DFT results

formula & space group & functional & remark & ΔE$_f$ [eV atom⁻¹] \\
\hline
MgZn$_2$Se$_2$Te & Cm & DFT-LDA & doubtful: it includes the strain energy of another functional's geometry & -0.7 \\
Ti$_2$CuAl$_3$ & P6$_3$/mmc & r²SCAN+D3(BJ) & doubtful: it includes the strain energy of another functional's geometry & -0.5 \\
K$_2$Na$_2$PdPtAs$_4$ & C2/m & HSE06 hybrid DFT & - & -0.6 \\
BaSr3SeTe3 & Amm2 & r2SCAN meta-GGA & - & -2.1 \\
HgZn$_3$Se$_2$Te$_2$ & R3m & HSE06 hybrid DFT & - & -0.6 \\
TaZn3 & P63/mmc & PET-MAD-S 1.6 (machine-learned potential) & - & -0.1 \\
Ba$_3$CaPd$_2$O$_6$ & C2 & revTPSS & doubtful: it includes the strain energy of another functional's geometry & -2.0 \\
Cd2Zn2S3Se & Cm & DFT (PBEsol) & - & -0.7 \\
In$_2$Al$_2$SSe$_3$ & Pm & rev-vdW-DF2 & - & -0.7 \\
Ta$_5$Cu$_4$Ge$_4$ & I4/m & r2SCAN meta-GGA & - & -0.3 \\
U$_2$ReAl$_3$ & P6$_3$/mmc & SevenNet-0 (machine-learned potential) & - & -0.3 \\
GdNi$_2$Pd$_2$In & Imm2 & SevenNet-0 (machine-learned potential) & - & -0.5 \\
Rb$_2$CaZn$_2$S$_4$ & C2/m & HSE06 hybrid DFT & - & -1.4 \\
Hf$_2$Al & I4/mcm & PET-OMAD-S (machine-learned potential) & - & -0.3 \\
Ca$_2$PtP & Amm2 & DFT-LDA & doubtful: it includes the strain energy of another functional's geometry & -1.0 \\
Al$_5$P$_4$As & Cm & HSE06 hybrid DFT & - & -0.7 \\